DFT results

When Mn substituting for Co at the Σ9 (221)[1-10] symmetric tilt grain boundary in fluorite CoSi2 (2.36 solute atoms per nm²) is calculated with LDA + Landauer transport (remark: the same calculation in r2SCAN missed its lab check on pure metals' clean boundaries; a lower, rearranged form isn't counted; what a magnetic solute adds depends strongly on the functional; the functionals differ on the solute's moment; may not be converged), the specific resistance, ↑ spin channel only is 3.33 fΩ m² and the spin-down areal resistance is 2.83 fΩ m². When Mn at the Σ3(111)[1-10] coherent twin boundary in fcc Ir (replacing Ir, 1.3 solute atoms per nm²) is calculated with r2SCAN + Landauer transport (remark: this method missed its lab check on pure metals' clean boundaries; what a magnetic solute adds depends strongly on the functional; may not be converged), the specific resistance, ↑ spin channel only is 0.328 fΩ m² and the spin-down areal resistance is 0.394 fΩ m². When Ni at the Σ7 (321)[-111] symmetric tilt grain boundary in fcc Rh (substituting for Rh, 3.7 solute atoms per nm²) is calculated with PBEsol + Landauer transport (remark: the same calculation in r2SCAN missed its lab check on pure metals' clean boundaries; what a magnetic solute adds depends strongly on the functional; the functionals differ on the solute's moment; may not be converged; its magnetic state is unsure), the specific resistance, ↑ spin channel only is 0.917 fΩ m² and the spin-down areal resistance is 0.917 fΩ m².